Simulation summary

According to DFT (r2SCAN), ordered Si<sub>0.5</sub>Ge<sub>0.4</sub>Sn<sub>0.1</sub> in Imm2, no. 44 (-2.4% uniaxial strain along [001]) has a volume of 22.2 Å³/atom.

According to DFT (r2SCAN), Cu<sub>3</sub>Pt<sub>6</sub>WMo<sub>2</sub> in Cmmm, no. 65 (-1% biaxial strain in the (001) plane) has a volume of 14.2 Å³/atom.